Computed values

Formula & Symmetry & System & Theory & Remark & E_f [eV] \\
\hline
V6Ge2P & P31m, trigonal & neutral germanium antisite on the vanadium site (13-fold site), 27 atoms per supercell, pure elements as reference & hybrid DFT (HSE06) & doubtful: it includes the strain energy of another functional's geometry & 2.15 \\
Mg2RuH6 & Fm-3m, cubic & neutral hydrogen-site vacancy, 72 atoms per supercell, pure elements as reference & DFT (r2SCAN) & doubtful: it includes the strain energy of another functional's geometry & 1.34 \\
K3ScTa2O9 & P-3m1, trigonal & neutral tantalum-site vacancy, 30 atoms per supercell, pure elements as reference & SevenNet-0 (machine-learned potential) & - & 15.34 \\
C14 Be2W & - & neutral beryllium-site vacancy (site 2 of 2), 36-atom supercell, W-rich conditions & PET-OMat-S (machine-learned potential) & - & 2.02 \\
Ti2CrIr & P4/mmm, tetragonal & neutral iridium antisite on the titanium site, 32 atoms per supercell, pure elements as reference & PET-OMat-S (machine-learned potential) & - & 0.93 \\
AgCu3Al2 & P3m1 & neutral Ag vacancy, 54-atom cell, from the pure elements & DFT-PBEsol & - & 0.69 \\
MgLuAlO4 & R3m, rhombohedral & neutral oxygen-site vacancy (next to 1 Al and 3 Mg), 28 atoms per supercell, pure elements as reference & DFT-PBEsol & - & 6.34 \\
Cr3GaTiSe8 & R3m, rhombohedral & neutral native selenium interstitial, 26 atoms per supercell, pure elements as reference & DFT-PBEsol & - & 1.73 \\